| formula | space group | case | method | remark | result |
|---|---|---|---|---|---|
| monoclinic HfTi2Ni2Si3 | #6 | - | DFT-HSE06 | - | density of states within about 0.4 eV of the Fermi level 0.590 states/eV per atom |
| tetragonal Ca2AgAl7 | #115 | Cu incorporated on the Ag sublattice (CuAg), substituted fraction x = 1/4 | DFT-PBEsol | - | density of states within about 0.4 eV of the Fermi level 0.270 states/eV per atom |
| In12SnBi3 | P4/mmm | - | rMS-RPBEl | doubtful | density of states within about 0.4 eV of the Fermi level 0.460 states/eV per atom |
| tetragonal MgMnPt2 | #123 | - | OFR2 | not the ground state | density of states within about 0.4 eV of the Fermi level 0.306 states/eV per atom; spin polarisation near the Fermi level -8.82 %; largest spin moment on one atom 3.962 μB |
| rhombohedral KLi6IrO6 | #166 | neutral O monovacancy (VO), supercell of 28 atoms | DFT-HSE06 | - | density of states within about 0.4 eV of the Fermi level 0.017 states/eV per atom; net spin moment of the cell 4 μB; largest spin moment on one atom 1.207 μB |
| monoclinic Ti5Co2 | #15 | - | DFT (LDA) | doubtful: the average over energy may be far from the value at the Fermi level itself, and can even change the other way | density of states within about 0.4 eV of the Fermi level 1.094 states/eV per atom |
| rhombohedral Zr4Ti2NbN7 | #166 | C incorporated on the N sublattice (CN) (site 3 of 4), 14.3% C-doped | DFT-r2SCAN | - | density of states within about 0.4 eV of the Fermi level 0.360 states/eV per atom |
| monoclinic Li3MgRh4Zn4 | #8 | - | HSE12+SOC | - | density of states within about 0.4 eV of the Fermi level 0.247 states/eV per atom |
| tetragonal W4Rh5Zn | #123 | - | AM05 | - | density of states within about 0.4 eV of the Fermi level 0.511 states/eV per atom |
| Hf2MnCo3 | R-3m | neutral Co vacancy, 24-atom cell | DFT-r2SCAN | - | density of states within about 0.4 eV of the Fermi level 0.796 states/eV per atom; spin polarisation near the Fermi level -29.69 %; net spin moment of the cell 20.41 μB; largest spin moment on one atom 3.045 μB |
| orthorhombic Rh5Sn3 | #65 | Sb incorporated on the Sn sublattice (SbSn) (8-fold site), substituted fraction x = 1/12 | DFT-r2SCAN | - | density of states within about 0.4 eV of the Fermi level 0.473 states/eV per atom |
| triclinic Cu2GeTe3 (copper germanium telluride) | #1 | neutral Ge monovacancy (VGe) (site 1 of 4), supercell of 24 atoms | DFT (LDA) | - | density of states within about 0.4 eV of the Fermi level 0.452 states/eV per atom |
| tetragonal Ti2Rh | #139 | In incorporated on the Rh sublattice (InRh), 5.56% In-doped | HSEsol | - | density of states within about 0.4 eV of the Fermi level 0.361 states/eV per atom |
| Pt4SSe5Te2 | P3m1 | - | MS1 | - | density of states within about 0.4 eV of the Fermi level 0.293 states/eV per atom |
| cubic Cu6InO8Cl | #225 | - | DFT-HSE06 | - | density of states within about 0.4 eV of the Fermi level 0.371 states/eV per atom |
| Ba2IrO4 | I4/mmm | Se substituting for O (next to 1 Ir), 1 in 20 | TM | - | density of states within about 0.4 eV of the Fermi level 0.505 states/eV per atom |